DFT results

Compound	Space group	Case	Functional	Result
Al3VZr2	R-3m, no. 166	ferromagnetic (10-11) planes stacked antiferromagnetically	DFT-LDA	D(E) averaged from about 0.4 eV below to about 0.4 eV above E_F 0.903 states/eV per atom; largest atomic spin magnetic moment 0.000 Bohr magnetons
MnF3	Pm-3m, no. 221	nonmagnetic calculation	r2SCAN meta-GGA	D(E) averaged from about 0.4 eV below to about 0.4 eV above E_F 1.263 states/eV per atom